DFT results

crystal  system  functional  remark  net growth per cycle (GPC) of Rh at 300 °C [atoms/nm²]
thermal ALD of rhodium on Rh(111) with Rh(N,N'-dimethylacetamidinate)(CO)2 followed by CH3CH(CH3)OH  doses: 10 Pa for 2 s then 100 Pa for 10 s, with 5 s purges, Me-amd: N,N'-dimethylacetamidinate  a mean-field microkinetic model on r²SCAN+rVV10//rev-vdW-DF2 (worse than guessing on published processes)  this model missed its lab check; the model has no sink for the precursor's carbon, so any that stays limits growth; the slab's lower magnetic state isn't used; self-limited growth, with solid C favoured  1.2